Calculated properties

At the PBEsol level, a (001)-cut slab of Mg2ZnO3 (slab thickness ca. 13 Å, Miller indices {100} in the underlying cubic lattice, Cd substitution at the outermost Zn positions) shows an ionization energy of 3.22 eV.
At the r2SCAN+D3(BJ) level, the tetragonal Rb2NbO3F (100) surface (I4mm) (6.0 Å thick) shows an ionization energy of 4.15 eV.
According to PBEsol, Cl_S (site 1 of 2) in a sheet of TiS2I2 (on 1 of 12 sublattice sites) (remark: doubtful) has an ionization energy of 5.53 eV.
According to HSE06, the orthorhombic ordered Ge0.75Si0.25 (010) surface (Pmc2_1) (6.9 Å slab, dangling bonds saturated with H) has an ionization energy of 4.84 eV.
According to optPBE-vdW, the rhombohedral ordered Cd0.8Zn0.2Se0.4Te0.6 (11-20) surface (R3m) (4.4 Å thick) has an ionization energy of 5.67 eV.
At the r2SCAN level, the trigonal AgAlSe2 (11-20) surface (P3m1) (5.6 Å thick) shows an ionization energy of 5.87 eV.
At the PBEsol level, the hexagonal KZnP (11-20) surface (P6_3/mmc) (6.1 Å thick) shows an ionization energy of 4.01 eV.
At the HSE06+D3 level, a sheet of CdI2 (R-3m) (1 layer) shows an ionization energy of 7.00 eV.